DFT results

amorphous SiO2 bearing 4.1 OH groups per square nanometer, surface Si atom (bonded to 3 O, and to O of the adsorbate; 1.7 Å below the adsorbate-free surface's top heavy atom) beside reacted SO2 (inserted into a surface Si-O bond), 0.69 nm⁻² coverage; HSE06 ΔSCF on r2SCAN+rVV10 geometries (remark: its lab check passed, but had no case like this; one small patch, and a learned potential made the glass; the surface is metastable, as it has a lower form; other products may be lower); core-level Si 2p3/2 binding energy (from the vacuum level of the adsorbate-free surface, calibrated to one measured line) 109.16 eV; core-level Si 2p3/2 binding-energy shift (relative to the substrate's own line) 0.24 eV
bare Si(100), with buckled dimers (p(2×2)), Si atom (bonded to 3 H and N) of intact adsorbed SiH3(NEt2), coverage 0.85 per nm²; PBEsol ΔSCF on r2SCAN+rVV10 geometries (remark: its lab check passed, but had no case like this; at best metastable, as a reacted form is lower); core-level Si 2p3/2 binding energy (from the vacuum level of the adsorbate-free surface, calibrated to one measured line) 106.06 eV; core-level Si 2p3/2 binding-energy shift (relative to the substrate's own line) 1.72 eV
adsorbate-free (111) surface of CoSi2 with Si/Co/Si as its top three atomic layers, surface Si atom (bonded to H, 3 Co and Si; level with the adsorbate-free surface's top heavy atom) beside reacted H2 (split into 2 × H (on Co and Si)), 0.91 nm⁻² coverage; RPBE ΔSCF on r2SCAN+rVV10 geometries (remark: its lab check passed, but had no case like this; other products may be lower); core-level Si 2p3/2 binding energy (from the Fermi level, calibrated to one measured line) 99.01 eV; core-level Si 2p3/2 binding-energy shift (relative to the substrate's own line) -0.49 eV
bare NiSi(010), in the setting Pnma, whose b is the shortest axis, surface Si atom (bonded to 2 Ni and 2 Si, and to O of the adsorbate; 0.4 Å above the adsorbate-free surface's top heavy atom) beside intact adsorbed NO, coverage 0.89 per nm²; RPBE ΔSCF on r2SCAN+rVV10 geometries (remark: its lab check passed, but had no case like this; the thin slab distorts; the surface is metastable, as it has a lower form; at best metastable, as a reacted form is lower); core-level Si 2p3/2 binding energy (from the Fermi level, calibrated to one measured line) 99.88 eV; core-level Si 2p3/2 binding-energy shift (relative to the substrate's own line) 0.21 eV